DFT results

When HfO2 in the antipolar Pbca structure, dual-substituted on the cation sublattice with 6.25% In and 6.25% Ta (σ = 0, single SQS configuration, Hf28In2Ta2O64) is calculated with r2SCAN+rVV10, the V/N_cation is 32.83 Å3. When charge-compensated Nd-doped tetragonal ZrO2 (P42/nmc) with Nd on 6.25% of cation sites and vacancies on 1.56% of O sites (in-plane cell vectors of the polar phase's (111) plane scaled by 0% biaxial strain, own orientation of lowest energy, one special quasi-random Zr30Nd2O63 cell) is calculated with r2SCAN+rVV10 (remark: the tetragonal cell is distorted, and is tetragonal only on average), the V/N_cation is 34.19 Å3 and the σ_in-plane, mean (+ tensile, − compressive) is 0.3 GPa. We ran r2SCAN+rVV10 on ZrO2 (polar orthorhombic Pca2₁) doped with Gd on 6.25% of the cation sublattice and charge-balanced by vacancies on 1.56% of O sites ((001)-oriented film at -3% epitaxial strain, biaxial, one Zr30Gd2O63 special quasirandom structure, uniform switching through the t-phase) (remark: 4f levels left out) and found that its volume per cation at the transition state is 33.00 Å3 and its calculated bandgap (at the transition state) is 4.19 eV. When Al-doped wurtzite Ga0.75Sc0.25N with Al on 25% of cation sites (no applied stress, one quasirandom Ga24Sc12Al12N48 supercell, lowest-energy route found for polarity inversion of 48 f.u., path unconstrained) is calculated with r2SCAN+rVV10, the volume per cation at the transition state is 23.87 Å3, the lattice parameter ratio c/a of the transition-state structure is 1.577 and the calculated bandgap (at the transition state) is 2.99 eV. We ran r2SCAN+rVV10 on GaN with 16.7% cation-site Y doping in the layered-hexagonal (h-BN-type) phase, layers held planar (0% biaxial strain relative to the wurtzite phase's (0001) plane, one Ga40Y8N48 SQS cell) and found that its V/N_cation is 23.99 Å3, its ratio of lattice constants c/a is 1.564 and its σ_in-plane, mean (+ tensile, − compressive) is -15.0 GPa. When Ga-doped wurtzite Al0.75Sc0.25N with Ga on 16.7% of cation sites (no applied stress, one quasirandom Al28Sc12Ga8N48 supercell, lowest-energy route found for polarity inversion of 48 f.u., path unconstrained) is calculated with r2SCAN+rVV10, the volume per cation at the transition state is 23.18 Å3, the lattice parameter ratio c/a of the transition-state structure is 1.568 and the calculated bandgap (at the transition state) is 3.33 eV. When cubic rocksalt (B1) GaN doped with zirconium on 6.25% of the cation sites, charge-balanced by vacancies on 2.08% of the cation sites (σ = 0, single SQS configuration, Ga44Zr3N48) is calculated with r2SCAN+rVV10, the V/N_cation is 19.09 Å3. We ran r2SCAN+rVV10 on La- and F-doped o-HfO2 (Pca2₁), La on 3.12% of cation sites and F on 1.56% of anion sites (zero pressure, single Hf31LaO63F SQS realization, uniform (no nucleation or domain walls) switching through the tetragonal phase) (remark: the tetragonal structure is distorted) and found that its volume per cation at the transition state is 33.71 Å3 and its calculated bandgap (at the transition state) is 5.11 eV. We ran r2SCAN+rVV10 on GaN in the B4 (wurtzite) structure ((0001) film under -3% biaxial strain, lowest of the unconstrained polarization-reversal paths found, 48 f.u. reversed) and found that its volume per cation at the transition state is 22.12 Å3, its lattice parameter ratio c/a of the transition-state structure is 1.746 and its calculated bandgap (at the transition state) is 2.43 eV. When wurtzite AlN with 8.33% Sr and 8.33% Zr on the cation sublattice (σ = 0, single SQS configuration, Al40Sr4Zr4N48) is calculated with r2SCAN+rVV10, the V/N_cation is 22.85 Å3, the ratio of lattice constants c/a is 1.582 and the average internal cell parameter u, in units of c is 0.3851. When HfO2 (polar orthorhombic Pca2₁) doped with Gd on 6.25% of the cation sublattice and charge-balanced by vacancies on 1.56% of O sites ((111)-oriented film at -1% biaxial strain, single Hf30Gd2O63 special quasirandom structure) is calculated with r2SCAN+rVV10, the V/N_cation is 33.21 Å3, the average anion off-centring along the polar direction, relative to the fluorite sites is 0.279 angstrom and the σ_in-plane, mean (+ tensile, − compressive) is -3.8 GPa. When Sc-doped wurtzite GaN with Sc on 25% of cation sites, confined to alternate (0001) planes (stress-free conditions, Ga36Sc12N48 computational cell, concerted polarization reversal of the whole cell via the layered hexagonal geometry) is calculated with r2SCAN+rVV10, the volume per cation at the transition state is 23.05 Å3, the lattice parameter ratio c/a of the transition-state structure is 1.325 and the calculated bandgap (at the transition state) is 1.46 eV. When sphalerite-type Al0.75Sc0.25N with 6.25% Be occupancy of the cation sites and a compensating vacancy fraction of 2.08% on the N sites (σ = 0, single SQS configuration, Al33Sc12Be3N47) is calculated with r2SCAN+rVV10, the V/N_cation is 22.25 Å3. When P42/nmc-phase ZrO2 with 6.25% Y and 3.12% Ce cation substitution, compensated by vacancies on 1.56% of the O sites (σ = 0, single SQS configuration, Zr29Y2CeO63) is calculated with r2SCAN+rVV10, the V/N_cation is 33.91 Å3. We ran r2SCAN+rVV10 on titanium-doped ZrO2 in the polar Pca2_1 phase, Ti on 18.8% of cation sites (σ = 0, single SQS configuration, Zr26Ti6O64) and found that its V/N_cation is 33.18 Å3 and its average anion off-centring along the polar direction, relative to the fluorite sites is 0.250 angstrom. We ran r2SCAN+rVV10 on Al0.67Sc0.33N with 8.33% cation-site Ga doping in the layered-hexagonal (h-BN-type) phase, layers held planar (0% biaxial strain relative to the wurtzite phase's (0001) plane, one Al28Sc16Ga4N48 SQS cell) and found that its V/N_cation is 20.90 Å3, its ratio of lattice constants c/a is 1.385 and its σ_in-plane, mean (+ tensile, − compressive) is -25.0 GPa. When wurtzite AlN with 16.7% Zn and 16.7% Hf on the cation sublattice (no applied stress, one quasirandom Al32Zn8Hf8N48 supercell, lowest-energy route found for polarity inversion of 48 f.u., path unconstrained) is calculated with r2SCAN+rVV10, the volume per cation at the transition state is 22.97 Å3, the lattice parameter ratio c/a of the transition-state structure is 1.581 and the calculated bandgap (at the transition state) is 2.31 eV. When B-doped wurtzite AlN with B on 16.7% of cation sites, confined to alternate (0001) planes (stress-free conditions, Al40B8N48 computational cell, concerted polarization reversal of the whole cell via the layered hexagonal geometry) is calculated with r2SCAN+rVV10, the volume per cation at the transition state is 18.86 Å3, the lattice parameter ratio c/a of the transition-state structure is 1.342 and the calculated bandgap (at the transition state) is 3.33 eV. We ran r2SCAN+rVV10 on tetragonal (P42/nmc) ZrO2 with Mg on 3.12% of the cation sites and compensating vacancies on 1.56% of the O sites (clamped to the polar phase's (111) plane at -1% biaxial strain, in its own lowest orientation, one quasi-random Zr31MgO63 cell) and found that its V/N_cation is 33.33 Å3 and its σ_in-plane, mean (+ tensile, − compressive) is -1.1 GPa. When monoclinic (P21/c) ZrO2 with Er on 6.25% of the cation sites and compensating vacancies on 1.56% of the O sites (clamped to the polar phase's (001) plane at -2% biaxial strain, in its own lowest orientation, one quasi-random Zr30Er2O63 cell) is calculated with r2SCAN+rVV10, the V/N_cation is 34.38 Å3 and the σ_in-plane, mean (+ tensile, − compressive) is -9.6 GPa. When wurtzite AlN alloyed with Y at 16.7% of cation sites, with Y filling contiguous (0001) planes in turn (zero stress, Al40Y8N48 supercell, lowest-energy unconstrained polarization switching path found for 48 formula units) is calculated with r2SCAN+rVV10, the volume per cation at the transition state is 23.28 Å3, the lattice parameter ratio c/a of the transition-state structure is 1.633 and the calculated bandgap (at the transition state) is 3.29 eV. When the polar o-phase of HfO2 (Pca2₁) ((011) orientation, +1% biaxial strain, uniform P reversal, polar ↔ spacer layer exchange) is calculated with r2SCAN+rVV10, the volume per cation at the transition state is 33.62 Å3 and the calculated bandgap (at the transition state) is 5.25 eV. When Pca2₁ ZrO2 with Ce on 12.5% of cation sites, the dopants filling neighbouring cation planes one after another along b (zero stress, Zr28Ce4O64 supercell, lowest-energy unconstrained polarization switching path found for 32 formula units) is calculated with r2SCAN+rVV10, the volume per cation at the transition state is 34.77 Å3 and the calculated bandgap (at the transition state) is 2.45 eV. We ran r2SCAN+rVV10 on polar orthorhombic (Pca21) HfO2 with Ce on 6.25% of the cation sites (clamped to the polar phase's (111) plane at -1% biaxial strain, in its own lowest orientation, one quasi-random Hf30Ce2O64 cell) and found that its V/N_cation is 33.25 Å3 and its σ_in-plane, mean (+ tensile, − compressive) is -3.8 GPa. When Hf0.5Zr0.5O2 (polar orthorhombic Pca2₁) doped with Y on 6.25% of the cation sublattice and charge-balanced by vacancies on 1.56% of O sites ((001)-oriented film at -2% epitaxial strain, biaxial, one Hf15Zr15Y2O63 special quasirandom structure, uniform switching in which polar layers become spacers and vice versa) is calculated with r2SCAN+rVV10, the volume per cation at the transition state is 32.92 Å3 and the calculated bandgap (at the transition state) is 4.06 eV. We ran r2SCAN+rVV10 on tetragonal (P42/nmc) ZrO2 with Sc on 6.25% of the cation sites and compensating vacancies on 1.56% of the O sites (clamped to the polar phase's (111) plane at +2% biaxial strain, in its own lowest orientation, one quasi-random Zr30Sc2O63 cell) (remark: the tetragonal cell is distorted, and is tetragonal only on average) and found that its V/N_cation is 34.16 Å3 and its σ_in-plane, mean (+ tensile, − compressive) is 2.7 GPa. We ran r2SCAN+rVV10 on antipolar orthorhombic Pbca ZrO2 with a silicon cation fraction of 6.25% (in-plane cell vectors of the polar phase's (111) plane scaled by -1% biaxial strain, own orientation of lowest energy, one special quasi-random Zr30Si2O64 cell) and found that its V/N_cation is 33.07 Å3 and its σ_in-plane, mean (+ tensile, − compressive) is -1.5 GPa. We ran r2SCAN+rVV10 on polar orthorhombic (Pca21) Hf0.5Zr0.5O2 with La on 6.25% of the cation sites and compensating vacancies on 1.56% of the O sites (clamped to the polar phase's (111) plane at +1% biaxial strain, in its own lowest orientation, one quasi-random Hf15Zr15La2O63 cell) and found that its V/N_cation is 34.56 Å3 and its σ_in-plane, mean (+ tensile, − compressive) is 3.5 GPa. When Ti-doped monoclinic ZrO2 (P21/c) with 12.5% of cation sites substituted (in-plane cell vectors of the polar phase's (111) plane scaled by -2% biaxial strain, own orientation of lowest energy, one special quasi-random Zr28Ti4O64 cell) is calculated with r2SCAN+rVV10 (remark: the monoclinic phase is strongly distorted), the V/N_cation is 34.26 Å3 and the σ_in-plane, mean (+ tensile, − compressive) is -3.0 GPa. When polar orthorhombic (space group No. 29) HfO2 co-substituted with Y (12.5% of cation sites) and Si (6.25% of cation sites) plus compensating O-site vacancies (3.12% of O sites) (zero stress, one Hf26Y4Si2O62 SQS supercell, coherent switching, oxygen moving across the cation planes, Pbcm pathway) is calculated with r2SCAN+rVV10 (remark: the polar phase is strongly distorted), the volume per cation at the transition state is 33.26 Å3 and the calculated bandgap (at the transition state) is 4.10 eV. When Pca2₁ ZrO2 with Ce on 6.25% of cation sites, the dopants filling neighbouring cation planes one after another along b (zero stress, Zr30Ce2O64 supercell, homogeneous switching via Pbcm with O atoms crossing the cation planes) is calculated with r2SCAN+rVV10, the volume per cation at the transition state is 33.48 Å3 and the calculated bandgap (at the transition state) is 2.49 eV. When zb-AlN:B with B on 12.5% of cation sites (σ = 0, single SQS configuration, Al42B6N48) is calculated with r2SCAN+rVV10, the V/N_cation is 19.55 Å3.